Simulation summary

r2SCAN meta-GGA run on Zr6C3O2 [C2/m], Va_{O}^× defect, 33-site supercell finished: mean outward relaxation of the nearest neighbours around the defect = 0.026 Å, largest atomic shift in the host crystal = 0.043 Å